When CuInSe2 (I-42d) is measured, the thermal conductivity is 3.7 W/(m K) (298 K).
Q: What does r2SCAN give for α-CuInSe₂ (remark: doubtful)?
A: The phonon thermal conductivity along the c-axis at room temperature is 7.322 W m-1 K-1.

Task: estimate the PET-OMat-S (machine-learned potential) result for AgHfSc₄ (space group P4/mmm, no. 123).
Answer: V/N 23 Å³ per atom

Experiment gives unstrained O3Y2 (cubic, Ia-3) a band gap of 5.6 eV.
Q: What does M06-SX give for hexagonal O₃Y₂ (space group P-3m1, no. 164) (uniaxially strained by +0.75% along [1-100])?
A: The computed direct gap Eg,dir is 6.340 eV.

Task: estimate the CAM-B3LYP result for B7P2As3Sb2 (space group R3m) (+3.6% biaxial strain in the (11-20) plane).
Answer: computed direct gap Eg,dir 4.481 eV, ΔE vs. the undeformed cell 39.32 meV per atom and average in-plane normal stress (+ tensile, − compressive) 11.48 GPa

Q: What does LDA give for PbSi4GeC4 (space group Cm)?
A: The density of states within about 0.2 eV of the Fermi energy is 0.135 states/eV per atom.

Task: estimate the HSE12s+SOC result for Ga₃Ge₂NiSc₃ (space group P-62m, no. 189).
Answer: computed electronic band gap 0.0 eV

Q: What does HSE06 give for Al2W5 (space group R-3m) (remark: without LO-TO splitting)?
A: The highest phonon wavenumber at q = 0 (without LO–TO splitting) is 319 cm-1.

Q: What does PET-OMAD-S (machine-learned potential) give for Ba2CaSe3 (space group P-3m1)?
A: The shear modulus (VRH average) is 24.56 GPa, the E_VRH is 61.58 GPa, the elastic stiffness coefficient c11 is 70.09 GPa, the elastic stiffness coefficient c12 is 24.34 GPa, the elastic stiffness coefficient c13 is 29.32 GPa and the elastic stiffness coefficient c33 is 69.22 GPa.